[r²SCAN+rVV10] amorphous SiO2 surface with an OH density of 4.1 nm⁻², reaction O-H* + Ti(NMe2)4 → O-Ti(NMe2)3* + HNMe2 (Ti(NMe2)4 = tetrakis(dimethylamido)titanium) at a full inhibitor layer of acetic acid (bound by AcOH + OH* → C2H3O2* + H2O; 3.4 per nm²), less one molecule per cell,, 1.45 nm² cell (remark: not checked against measurements; from a constrained structure, not a true saddle; one patch of a glass that a learned potential made; the slab has a lower form): transition-state energy (relative to the separated reactants) = -0.77 eV, activation barrier (from the adsorbed state) = 0.04 eV, shift of the transition-state energy by the inhibitor (inhibited less uninhibited surface, each at its best site) = 0.59 eV
[rev-vdW-DF2//r²SCAN+rVV10] amorphous HfO2 surface with an OH density of 6.7 nm⁻², reaction Hf(NMe2)4 → HfC8H24N4(H)* (in which the surface's O-H bond parts, with what it took from the surface in brackets; Hf(NMe2)4 = tetrakis(dimethylamido)hafnium) at a full inhibitor layer of 3-hexyne (bound by hexyne + H* → C6H11*; 2.5 per nm²), 1.19 nm² cell (remark: not checked against measurements; one patch of a glass that a learned potential made): transition-state energy (relative to the separated reactants) = 0.48 eV, activation barrier (from the adsorbed state) = 1.15 eV, shift of the transition-state energy by the inhibitor (inhibited less uninhibited surface, each at its best site) = 2.35 eV
[ωB97M-V//r²SCAN+rVV10] amorphous Si2N2O surface terminated with 1.7 NH2, 3.4 OH and 3.4 NH groups per nm², reaction O-H* + GeCl4 → O-GeCl3* + HCl, 1.18 nm² cell (remark: r2SCAN+rVV10 missed its lab check on barriers; its edge-sharing tetrahedra may be unusually reactive; one patch of a glass that a learned potential made; the slab has a lower form): transition-state energy (relative to the separated reactants) = 0.18 eV
[optB88-vdW//r²SCAN+rVV10] bare Ru(0001) surface, reaction [C4H9S]* + Ru(EtCp)(NC4H4) → EtCp* + [C4H9S]Ru(NC4H4) (Ru(EtCp)(NC4H4) = (ethylcyclopentadienyl)(pyrrolyl)ruthenium) at a full inhibitor layer of butanethiol (bound by BuSH → C4H9S* + ½ H2; 5.7 per nm²), less one molecule per cell,, 1.57 nm² cell (remark: not checked against measurements; an inhibitor lifts off the surface, over an unknown barrier; includes a rearrangement of the surface; the top may be a constrained point on the way into the layer): transition-state energy (relative to the separated reactants) = 2.04 eV